Computed values

cubic Ca1 O4 Sr3 (space group Pm-3m) by MACE-MPA-0 (machine-learned potential) => average volume per atom 16.8 Å³/atom
C15 ErAl2, +1.6% isotropic strain within the (001) plane by SevenNet-0 (machine-learned potential) => average volume per atom 20.2 Å³/atom
monoclinic Ni1 P3 Si2 (space group Cm), Imm2 ordering by AM05 => average volume per atom 17.1 Å³/atom
α-O (space group C2/m), initialized in the C2/c phase by r2SCAN+D3(BJ) => average volume per atom 17.4 Å³/atom